Computed values

* Y5Ru2Ge [I4/mcm, no. 140], wavelength: 633, thickness: 10: PBEsol, from the optical spectrum plasma energy of the free electrons 2.44 eV
* Li2RuZn [Pmmm, no. 47]: r2SCAN net magnetic moment 0.0 μB/atom
* Y2RhIr [Fm-3m, no. 225]: PBEsol volume 19 Å³/atom
* NaBeP [P63/mmc, no. 194]: r²SCAN+rVV10 net magnetic moment 0.0 μB/atom
* KNa3S4 [P-3m1], temperature: 300: Boltzmann equation in PET-MAD (on a structure that the potential relaxed and DFT didn't) mean lattice thermal conductivity at 300 K by the Boltzmann equation in a learned potential 1.80 W/(m K), lattice thermal conductivity in its best direction at 300 K by the Boltzmann equation in a learned potential 2.10 W/(m K), lattice thermal conductivity in its worst direction at 300 K by the Boltzmann equation in a learned potential 1.30 W/(m K), ratio of the best direction's lattice thermal conductivity to the worst's at 300 K by the Boltzmann equation in a learned potential 1.63, mean lattice thermal conductivity with one isotope of each element at 300 K by the Boltzmann equation in a learned potential 1.80 W/(m K), mean width of the phonons, as a share of their frequency, at 300 K by the Boltzmann equation in a learned potential 4.4 %
* RbY2H6 [I4/mmm]: r2SCAN phonon-limited resistivity at 300 K along the best direction in r2SCAN 35.19 μΩ cm, ratio of the highest to the lowest resistivity by direction in r2SCAN 1.52, phonon-limited resistivity at 77 K by Ziman's formula in r2SCAN 5.85 μΩ cm, rise of the phonon-limited resistivity with temperature at 300 K in r2SCAN 0.441 % per K, Drude lifetime of the electrons at 300 K in r2SCAN 14.1 fs, plasma energy in r2SCAN 2.96 eV
* NaNbWO6 [Cm, no. 8], nonmagnetic calculation: r2SCAN volume 14 Å³/atom
* SrAl2P2 [P63/mmc, no. 194]: r2SCAN density 2.96 g/cm³, energy above competing phases 52 meV/atom, cohesive energy 4.01 eV/atom
* 2H-MoTe2 [P63/mmc, no. 194]: r²SCAN+D4 holes' least distance to the next band, among the states near their edge 0.07 eV, hole mass in the lightest direction 1.18 mₑ, hole mass in the heaviest direction 1.79 mₑ, holes' distance to the next band at their edge 0.53 eV, mean electron mass within the layers 0.59 mₑ
* Ag2BaSiSe4 [I222, no. 23]: HSE06 calculated least direct gap 1.52 eV
* brannerite-type MgV2O6: r2SCAN electronic permittivity by r2SCAN 4.92
* Mg2Pd4SnSi [R-3m, no. 166]: r²SCAN, for the best-conducting or the mean polarisation energy of the lowest plasmon for the best-conducting or the mean polarisation 2.31 eV